DFT results

| Formula | Symmetry | System | Theory | Remark | top zone-centre optical mode [cm-1] |
|---|---|---|---|---|---|
| hexagonal Ge3C | P-6m2, hexagonal | - | MACE-MPA-0 (machine-learned potential) | without LO-TO splitting | 617 |
| tetragonal ordered K0.5Li0.5HS | P-4m2, tetragonal | at 8 GPa | PET-OMAD-S (machine-learned potential) | without LO-TO splitting | 2422 |
| tetragonal AlPt2 | I4/mmm, tetragonal | - | DFT (PBEsol) | without LO-TO splitting | 351 |
| cubic calcium titanium trioxide | Pm-3m, cubic | - | DFT (PBEsol) | without LO-TO splitting | 588 |
| rhombohedral germanium(II) sulfide | R3m, rhombohedral | -3% biaxial strain in the (0001) plane | DFT-LDA | without LO-TO splitting | 160 |
| In3AlO6 | R3 | - | DFT (PBE) | without LO-TO splitting | 607 |
| cubic Li3Zn | Fm-3m, cubic | - | vdW-DF2 | without LO-TO splitting | 379 |
| tetragonal ordered In0.5Al0.5Sb | P-4m2, tetragonal | - | PBE+D4 | without LO-TO splitting | 311 |